Computed values

formula	symmetry	case	method	unit-cell edge length a [Å]	cell length b [Å]	length of lattice vector c [Å]	average nearest-neighbor distance at the 6-coordinate dopant site [Å]	change in cell volume per atom [%]
SnGeO4	Cmmm	Al substituting for Ge, 1 in 4	GGA-PBE	6.540	6.631	3.084	1.951	-0.115